Simulation summary

Compound & Symmetry & Method & Valence-band separation E_v1 − E_v2 [eV] \\
\hline
C8H7N3O2 & P-1 & r2SCAN+rVV10 & 0.19 \\
Ba2GaO3F & P4/nmm & r2SCAN & 0.00 \\
CaAl2Br8 & C2/m & r2SCAN+rVV10 & 0.05 \\
Cs2Rb2HgSb2 & R-3m & r2SCAN+rVV10 & 0.25 \\
In2Ga3P3S3 & Pmm2 & r2SCAN & 0.47 \\
CaGa4S7 & Pmn21 & r2SCAN & 0.00 \\
UO3 & P212121 & r2SCAN & 0.00 \\
RbBi & P21/c & r2SCAN+rVV10 & 0.00 \\
BiZnF5 & C2/c & r2SCAN & 0.59 \\
spinel Lu2MgSe4 & - & r2SCAN+rVV10 & 0.00 \\
In2TiO3 & Pnma & r2SCAN+U & 0.00 \\
SrHAt & P4/nmm & r2SCAN+rVV10 & 0.45 \\
NH4Au(SCN)2 & C2/c & r2SCAN+rVV10 & 0.00 \\
C12H12Cl2N2Pt & C2/c & r2SCAN+rVV10 & 0.00 \\
LiSb3O4Br2 & Amm2 & r2SCAN & 0.57 \\
Ba2HfSe3S & Immm & r2SCAN+rVV10 & 0.01 \\
NH4TlCl4 & I41/a & r2SCAN+rVV10 & 0.00 \\
Sn(NH3)2F4 & P21/c & r2SCAN+rVV10 & 0.00 \\
Sr2ZnGe2OS6 & P-421m & r2SCAN & 0.00 \\
Ag2SiS3 & C2/c & r2SCAN & 0.60 \\
Ba3PbTe4 & Pmmm & r2SCAN+rVV10 & 0.00 \\
Na6FeH8 & Fm-3m & r2SCAN & 0.00 \\
Sr6Te5Se & C2/m & r2SCAN+rVV10 & 0.00 \\
Tl3NbSe4 & I-43m & r2SCAN+rVV10 & 0.33 \\
Sr2HgF6 & Immm & r2SCAN & 0.08 \\
BaSnGe3O9 & P-6c2 & r2SCAN & 0.02 \\
Sr4Bi2O & I4/mmm & r2SCAN+rVV10 & 0.00 \\
tellurium pentoxide (Te2O5) & P21 & r2SCAN & 0.15 \\
Ba5Bi2OS & P4/mmm & r2SCAN+rVV10 & 0.00 \\
Rb4BeBr6 & Cm & r2SCAN+rVV10 & 0.00 \\
CuPH2Se4 & P1 & r2SCAN & 0.02 \\
Tl3Dy3HfS8 & R-3m & r2SCAN+rVV10 & 0.65 \\